DFT results

With MS2, we obtain for SrGe2I3Br3 (space group Cm, #8) (remark: doubtful: it includes the strain energy of another functional's geometry) a ΔE_mix vs. C2/m SrGe2Br6 and C2/m SrGe2I6 of 1.871 meV per atom.